Crystal & Space group & Case & Theory & Remark & net magnetization [μB/atom] & expt. \\
\hline
Co3Ga & Pm-3m & +2% biaxial strain in the (001) plane & PBEsol+SOC & - & 0.98 & - \\
cubic ReMnSr₂O₆ & Fm3̄m, no. 225 & - & DFT-PBEsol & doubtful & 0.15 & ReMnSr2O6 (double perovskite, P21/c): saturation moment per atom 0.28 μB (4.2 K, at 5 T) \\
tetragonal MnK₃Cl₅ & I4/mcm, no. 140 & in the ferromagnetic phase & DFT (LDA) & - & 0.56 & - \\
monoclinic Fe₄ZrSrGe₄ & C2/m, no. 12 & - & SCAN & - & 0.90 & - \\